DFT results

According to LAK on r2SCAN geometries, an O atom (bonded to 2 Ga and 2 Zn at 1.96 to 2.07 Å) in low-density amorphous InGaZnO4 (5.24 g/cm³) (defect-free, melt-quenched sample 6) (remark: such values missed their lab check; a learned potential made the glass) has a C_Q(¹⁷O) of 1.65 MHz.